Calculated properties

| Crystal | Space group | System | Theory | Remark | Result | experiment |
|---|---|---|---|---|---|---|
| monoclinic InGaAlS₃ | Cm, no. 8 | - | PET-OMat-S+D3(BJ) (machine-learned potential) | - | bulk modulus 28 GPa | - |
| cubic BaTiO3 | Pm-3m | +3% shear strain between [001] and [110] | rigid-ion Morse (force field) | - | energy relative to the unstrained cell 4.702 meV/atom; shear stress 3.917 GPa | - |
| hexagonal V₃Nb₃Ge₂Si | P6̄2m, no. 189 | external pressure of 20 GPa | OFR2 | - | density of states within about 0.2 eV of the Fermi level 0.706 states/eV per atom; spin polarisation near the Fermi level -28.96 %; largest spin moment on one atom 0.896 μB | - |
| monoclinic Al₄InGaP₄As₂ | Cm, no. 8 | uniaxial strain ε = +4.5% along [001] | MACE-MPA-0 (machine-learned potential) | - | volume 22.9 Å³ per atom | - |
| trigonal AuAgZn₂In₂ | P3m1, no. 156 | with the lattice vectors of AuAgCu₂In₂ | PBEsol | - | density of states within about 0.2 eV of the Fermi level 0.320 states/eV per atom | - |
| ReO3-type WO₃ | - | external pressure of 20 GPa | MN12-SX | doubtful | hole mass (harmonic mean over directions) 1.500 m_e | - |
| monoclinic Os₂Al₃Ga | C2, no. 5 | - | vdW-DF3-opt1 | - | hole mass (harmonic mean over directions) 0.184 m_e | - |
| rhombohedral HgZnO₂ | R3̄m, no. 166 | -2.4% biaxial strain parallel to (101̄0), zero out-of-plane strain | PBEsol | - | energy relative to the unstrained cell 19.82 meV/atom; mean in-plane stress, positive in tension -9.806 GPa | - |
| orthorhombic LaTaN₂O | Fmmm, no. 69 | biaxial ε_∥ = +1.5%, (100) plane | HSE06 | - | computed band gap 1.61 eV | unstrained LaTaN2O (perovskite): optical gap = 2.0 eV (powder, from absorption onset wavelength, diffuse reflectance) |
| trigonal Be₃Hg₅S₇Se | P3m1, no. 156 | - | PBEsol | - | volume 21.3 Å³ per atom | - |
| triclinic Rb₂AuI₃Br₂ | P1̄, no. 2 | - | r2SCAN | doubtful | hole mass (harmonic mean over directions) 0.167 m_e | - |
| monoclinic Al₃Se₂S | C2/m, no. 12 | C2/m site ordering | LDA | - | density of states within about 0.4 eV of the Fermi level 0.402 states/eV per atom | - |
| trigonal IrAg₂CuAl₄ | P3m1, no. 156 | biaxial ε_∥ = +0.5%, (0001) plane | PBEsol | - | volume 15.7 Å³ per atom | - |
| cubic NiW | Pm3̄m, no. 221 | - | PET-OMat-S (machine-learned potential) | - | formation energy 0.33 eV per atom | - |
| hexagonal CaPtO₃ | P6₃/mmc, no. 194 | - | r2SCAN | - | lattice constant a 5.215 Å; lattice constant c 5.607 Å; density 7.121 g/cm³; mean distance to the nearest neighbour 2.144 Å | - |
| hexagonal NbMoCo₆ | P6̄m2, no. 187 | - | r2SCAN | - | density of states within about 0.2 eV of the Fermi level 0.944 states/eV per atom | - |